Simulation summary

We ran HSE06 on an N dangling bond (back-bonded to two Si) near the nitrided SiO2/Si(001) interface (in the amorphous SiO2, 2.0 Å away from interface 2) (remark: one site in one model; one charge is only metastable; this method missed its lab check) and found that its energy of the 0/-1 charge transition level above the valence-band maximum of silicon is -0.24 eV.